* ReMoS4, sheet: r²SCAN workfunction 4.60 eV
* SbTe in P-3m1: LDA modulus of rigidity (Hill average) 29.07 GPa, E_Hill 71.83 GPa, elastic stiffness c11 89.58 GPa, elastic stiffness c12 23.70 GPa, elastic stiffness c13 31.42 GPa, elastic stiffness c33 59.52 GPa